DFT results

crystal, symmetry, theory, calculated band gap [eV]
Pa6NCl15, "Im-3m, cubic", HSE06, 0.98